When amorphous Ti0.7Hf0.3O1.71N0.19 on InGaP2 is calculated with dielectric-dependent PBE0 (remark: a learned potential made the glass; this method failed its lab check), the calculated E<sub>g</sub> (insulator) is 4.244 eV.
When amorphous Al0.5Hf0.5O1.5N0.17 on GaP is calculated with dielectric-dependent PBE0 (remark: a learned potential made the glass; this method failed its lab check), the calculated E<sub>g</sub> (insulator) is 5.747 eV.
We ran dielectric-dependent PBE0 on a film of a-Ca<sub>0.8</sub>Al<sub>0.2</sub>O<sub>1.1</sub> on SiGe (remark: a learned potential made the glass; this method failed its lab check) and found that its calculated E<sub>g</sub> (insulator) is 5.474 eV.
When amorphous Al0.7Si0.3O1.65 on GaN is calculated with dielectric-dependent PBE0 (remark: a learned potential made the glass), the calculated E<sub>g</sub> (insulator) is 7.867 eV.